B2Fe2O5 in P-1, no. 2 was studied in r2SCAN, where its highest spin moment of any atom equals 3.670 μ_B.

CuF11Hf2Mn in C2/m, no. 12 was studied in r2SCAN, where its highest spin moment of any atom equals 4.650 μ_B.